First-principles data

Calculations on ordered Ta0.5Nb0.5B (#38) with r2SCAN meta-GGA yield a field gradient Vzz (Ta) of 5.92 ×10²¹ V/m², a field gradient's asymmetry (Ta) of 0.09, a quadrupole coupling size (Ta) of 454 MHz, a highest NQR line (Ta) of 97.2 MHz, a field gradient Vzz (Nb) of 2.59 ×10²¹ V/m² and a field gradient's asymmetry (Nb) of 0.10. With r2SCAN meta-GGA, we obtain for Y2Ti2O5Se2 (I4/mmm) a mean Bader charge (Y) of 2.08 e, a mean Bader charge (Ti) of 2.32 e, a mean Bader charge (O) of -1.26 e and a mean Bader charge (Se) of -1.25 e. With r2SCAN meta-GGA, we obtain for LaPt4In (#216) an interband ε2 (3 eV) of 15 and an interband ε2 (5 eV) of 10. Calculations on RuRh4Pt5 (P4/mmm) with r2SCAN meta-GGA yield a mean interband ε2 from 800 to 2500 nm of 68.